Calculated properties

BaSrZn2O2Se2 (space group P3m1), Al replacing Zn, site 1c at 2/3 1/3 0.77 by HSE -> ε(+1/0) − E_v 3.11 eV, E_c − ε(+1/0) 0.03 eV